Computed values

Pca2_1 HfO2 (100) slab in vacuum (6 cation layers), c-axis polarization, 2 NH3 added to each side of the slab, in-plane cell area 25 Å² by HSE06 on r2SCAN+rVV10 geometries (remark: not checked against measurements; it may have no barrier to the lower form; sensitive to the arrangement of H; only metastable; the k-mesh can miss a band edge) → electron affinity from the bulk CBM, averaged over both surfaces -1.20 eV